Simulation summary

CCSD(T)//ωB97X-D3(BJ) gives SiHFCl₂ → SiHFCl + Cl (gas phase) (remark: not checked against measurements) a bond dissociation energy at 0 K of 4.88 eV.

B2GP-PLYP-D3(BJ)//ωB97X-D3(BJ) predicts that the gas-phase dissociation YCl2(OEt) → YCl(OEt) + Cl (remark: not checked against measurements) has a bond dissociation energy at 0 K of 5.24 eV.

ωB97M-V//ωB97X-D3(BJ) gives the gas-phase dissociation MnMe(CO) → MnMe + CO (remark: not checked against measurements; a structure keeps a stray imaginary mode; a ground state's spin is unsure) a bond dissociation energy at 0 K of 0.74 eV.

B2GP-PLYP-D3(BJ)//ωB97X-D3(BJ) predicts that GeCl₂(OH₂) → GeCl(OH₂) + Cl (gas phase) (remark: not checked against measurements) has a bond dissociation energy at 0 K of 4.15 eV.

B2GP-PLYP-D3(BJ)//ωB97X-D3(BJ) predicts that the gas-phase dissociation CHFBr2 → CHFBr + Br (remark: not checked against measurements) has a bond dissociation energy at 0 K of 2.69 eV.

PBE0-D3(BJ)//ωB97X-D3(BJ) gives the gas-phase dissociation V(NEtMe) → V + NEtMe (remark: not checked against measurements; a ground state's spin is unsure) a bond dissociation energy at 0 K of 3.27 eV.

PBE0-D3(BJ)//ωB97X-D3(BJ) predicts that the gas-phase dissociation AlH3(thf) → AlH2(thf) + H (thf: tetrahydrofuran) (remark: not checked against measurements) has a bond dissociation energy at 0 K of 3.49 eV.

B2GP-PLYP-D3(BJ)//ωB97X-D3(BJ) gives the gas-phase dissociation GeMe3(OPh) → GeMe3 + OPh (remark: not checked against measurements; spin-contaminated) a bond dissociation energy at 0 K of 3.61 eV.

PBE0-D3(BJ)//ωB97X-D3(BJ) predicts that the gas-phase dissociation TiF4(SMe2) → TiF4 + Me2S (remark: not checked against measurements) has a bond dissociation energy at 0 K of 0.54 eV.

B2GP-PLYP-D3(BJ)//ωB97X-D3(BJ) predicts that the gas-phase dissociation ZnHMe → ZnH + CH3 (remark: not checked against measurements) has a bond dissociation energy at 0 K of 3.07 eV.

CCSD(T)//ωB97X-D3(BJ) gives the gas-phase dissociation SnMe3(NH2) → SnMe3 + NH2 (remark: not checked against measurements) a bond dissociation energy at 0 K of 3.35 eV.

B2GP-PLYP-D3(BJ)//ωB97X-D3(BJ) gives the gas-phase dissociation GeH2(NCMe) → GeH(NCMe) + H (NCMe: acetonitrile) (remark: not checked against measurements) a bond dissociation energy at 0 K of 2.86 eV.

CCSD(T)//ωB97X-D3(BJ) gives CHClBrI → CHBrI + Cl (gas phase) (remark: not checked against measurements) a bond dissociation energy at 0 K of 3.11 eV.

r2SCAN-D4//ωB97X-D3(BJ) gives SiHF₃ → SiF₃ + H (gas phase) (remark: not checked against measurements) a bond dissociation energy at 0 K of 4.04 eV.

r2SCAN-D4//ωB97X-D3(BJ) gives GaBr₃(CO) → GaBr₂(CO) + Br (gas phase) (remark: not checked against measurements) a bond dissociation energy at 0 K of 3.62 eV.

r2SCAN-D4//ωB97X-D3(BJ) gives the gas-phase dissociation MoOCl(OEt) → MoCl(OEt) + O (remark: not checked against measurements) a bond dissociation energy at 0 K of 6.84 eV.